Simulation summary

Within PBEsol+DMFT, Ta<sub>2</sub>MoGa<sub>2</sub> in No. 127 is found to have a largest screened d-shell local moment in the paramagnetic phase of 0.057 μ_B, a largest instantaneous d-shell magnetic moment of 1.739 μ_B and a quasiparticle mass renormalization of 1.049.
Within HSE06 hybrid DFT, a Pb atom occupying a Ga lattice site (PbGa) in Mg<sub>2</sub>GaSbN<sub>4</sub> in No. 31 (1 out of 4) is found to have a computed largest eigenvalue gap in the neighborhood of the Fermi level of 1.821 eV and a computed E<sub>LUMO</sub> − E<sub>HOMO</sub> of 0.000 eV.